formula; case; theory; remark; result
a-In–Ga–Zn–O with cation ratio In:Ga:Zn = 10:1:1; "O atom (bonded to 2 In and 1 Ga; 3.41 Å from the defect) at interstitial H (charge +1; as a hydroxyl; nearest metals In at 2.5 Å, In at 2.6 Å, In at 2.6 Å, In at 2.8 Å and In at 3.1 Å)"; DFT-r2SCAN; "such values missed their lab check; a learned potential made the glass; includes a lasting rearrangement of the glass"; "quadrupole coupling C_Q of ¹⁷O 5.06 MHz; field-gradient asymmetry η 0.88"
pristine Co(0001); ordered monolayer of the carboxylic acid C12H25NO2 (R-COOH → RCOO* + ½ H2, R = 11-aminoundecyl), coverage 4.76 molecules nm⁻², 1 per surface cell; rev-vdW-DF2; not checked against measurements; "reaction energy per molecule (from the uncoated surface and the gas, negative if favourable) -2.02 eV; reaction energy per area (from the uncoated surface and the gas, negative if favourable) -9.6 eV/nm²; work function of the uncoated surface 5.23 eV"